DFT results

GGA-PBE gives TiMo₂NiGe₈ (Pm) (-3% biaxial strain in the (010) plane) a lattice constant a of 6.392 Å, a lattice constant b of 3.583 Å, a lattice constant c of 8.241 Å, a density of 7.765 g/cm³, a mean distance to the nearest neighbour of 2.543 Å and a shortest distance from Ti to its first shell of neighbours of 2.546 Å.

r²SCAN predicts that Pd4AuAgSn4 (Pm) has a shortest distance from Sn to its first shell of neighbours of 2.633 Å and a longest distance from Sn to its first shell of neighbours of 3.024 Å.

PBE+D3(BJ) gives CdIn₂SiO₆ (P6̄m2) a lattice constant a of 3.472 Å, a lattice constant c of 12.33 Å, a density of 6.012 g/cm³ and a mean distance to the nearest neighbour of 1.945 Å.

GGA-PBEsol gives rutile HfO₂ (P4₂/mnm) a lattice constant a of 4.830 Å, a lattice constant c of 3.210 Å, a density of 9.335 g/cm³, a mean distance to the nearest neighbour of 2.084 Å, a shortest distance from Hf to its first shell of neighbours of 2.084 Å and a longest distance from Hf to its first shell of neighbours of 2.085 Å. In the lab, HfO2 (phase not stated) shows a density of 10.108 g/cm³ (X-ray diffraction).

RPBE predicts that Ta2CrC3 (Immm) (remark: doubtful: it includes the strain energy of another functional's geometry) has a formation energy of -0.36 eV per atom.

HSE06@PBE gives PbHfS₃ (Pnma) (-1% uniaxial strain along [010]) a calculated band gap of 2.36 eV.

PBE+D3(BJ) gives Al₃PAs₂ (P3m1) a lowest optical phonon at the zone centre (negative if imaginary) of 65.61 cm⁻¹.

LDA gives InAl₂As₂Sb (P3m1) a bulk modulus of 60 GPa.

GGA-PBEsol gives ZnSb₂TiS₆ (R3) a hole mass (harmonic mean over directions) of 0.569 m_e.

rSCAN gives RePt₉ (P6̄m2) a calculated band gap of 0.00 eV.

AM05 predicts that InGaAl₂Sb₄ (P4̄m2) has a volume of 30.9 Å³ per atom.

rSCAN predicts that a sheet of SnGeSeTe (+1.6% uniaxial strain in its plane, at right angles to a shortest lattice vector) has a calculated band gap of 0.77 eV.

MACE-MPA-0 (machine-learned potential) gives Sc₂TaNbO₈ (C2) (remark: without LO-TO splitting) a highest zone-center phonon frequency of 785 cm⁻¹.

GGA-PBE gives WTiO₄ (I4̄m2) (-1% biaxial strain in the (001) plane) a lattice constant a of 3.891 Å, a lattice constant c of 8.742 Å, a density of 7.420 g/cm³, a mean distance to the nearest neighbour of 1.948 Å, a shortest distance from W to its first shell of neighbours of 1.946 Å and a longest distance from W to its first shell of neighbours of 2.064 Å.

SevenNet-0 (machine-learned potential) gives In₂TeS (Ima2) (at 1 GPa) a volume of 29.6 Å³ per atom.

GGA-PBEsol gives L10 FeNi (P4/mmm) (-2% uniaxial strain along [110]) a lowest optical phonon at the zone centre (negative if imaginary) of 205.9 cm⁻¹.

revPBE predicts that LiBiNb₂O₆ (P4/mmm) has a density of states within about 0.2 eV of the Fermi level of 0.408 states/eV per atom.

GGA-PBEsol gives zinc-blende SiGe (F-43m) (remark: doubtful: it includes the strain energy of another functional's geometry) an energy relative to the R-3m structure of 4.82 meV/atom.

rev-vdW-DF2 predicts that Pt₃TeSe₅ (P31m) (+1.5% uniaxial strain along [11-20]) has a lattice constant a of 6.645 Å, a lattice constant c of 5.003 Å, a density of 9.523 g/cm³, a mean distance to the nearest neighbour of 2.562 Å, a shortest distance from Se to its first shell of neighbours of 2.545 Å and a longest distance from Se to its first shell of neighbours of 2.581 Å.

HSE gives Cs₃TiF₇ (P4/mbm) a calculated smallest direct gap of 4.877 eV.

r²SCAN predicts that CuTiO2 (R3m) has a calculated band gap of 0.00 eV.

PBE0 gives AlVO₄ (I4̄m2) a calculated band gap of 2.30 eV.

r²SCAN gives TiC (P6₃/mmc) (at 10 GPa) a density of states at the Fermi level of 0.135 states/eV per atom.

GGA-PBEsol predicts that MnFe₂ (C2/m) has a volume of 10.4 Å³ per atom.

GGA-PBE predicts that In₂GaAlO₆ (P6̄m2) (+2% biaxial strain in the (0001) plane) has a lowest optical phonon at the zone centre (negative if imaginary) of 86.56 cm⁻¹.

PET-MAD-S 1.6 (machine-learned potential) gives SnSiGe₂O₈ (P2/m) (+1.12% shear strain between [001] and [010]) a lowest optical phonon at the zone centre (negative if imaginary) of 149.8 cm⁻¹.

Stillinger-Weber (force field) predicts that Hg₆S₂SeTe₃ (Cm) (-1% biaxial strain in the (001) plane) has an energy relative to the unstrained cell of 1.234 meV/atom and a mean in-plane stress, positive in tension of -0.656 GPa.

PET-MAD-S 1.6+D3(BJ) (machine-learned potential) gives In4Se3S (Cm) (+3% biaxial strain in the (100) plane, other dimensions held) an energy relative to the unstrained cell of 15.05 meV/atom and a mean in-plane stress, positive in tension of 2.547 GPa.

PET-OMat-S (machine-learned potential) predicts that C15 ScAl2 (Fd-3m) has a shear modulus (Hill average) of 71.88 GPa, a Young's modulus (Hill average) of 169.3 GPa, an elastic constant C11 of 186.9 GPa, an elastic constant C12 of 37.96 GPa, an elastic constant C44 of 70.21 GPa and a Poisson's ratio (Hill average) of 0.178.

GGA-PBE gives Lu₈CoGa₃ (P6₃mc) a formation energy of -0.43 eV per atom.

GGA-PBEsol gives Al₄AsSb₃ (I4̄2m) (-2.4% biaxial strain in the (001) plane) a volume of 26.9 Å³ per atom.

PBE+D3 gives 8H-SiC (P6₃mc) (-0.8% biaxial strain in the (0001) plane) a hole mass (harmonic mean over directions) of 0.751 m_e. As measured, unstrained SiC (4H, P63mc) has a hole mass of 1 m_e (density-of-states).